## hydroxylated α-cristobalite SiO₂(101) (4.9 OH/nm², single silanols), etch step (*O)SiF3 + ClF3(g) → *OClF2 + SiF4(g) (ClF3 breaking the last Si-O back bond; once the site has reacted with 2 HF), 1.63 nm² cell
r2SCAN+rVV10 results
remark: the saddle covers only a later part of the step
Si-F distance at the transition state (a bond that the reaction forms): 1.72 Å
O-Cl distance at the transition state (a bond that the reaction forms): 2.15 Å
fluorine–chlorine separation in the transition state for the bond that breaks: 2.20 Å
silicon–oxygen separation in the transition state for the bond that breaks: 1.97 Å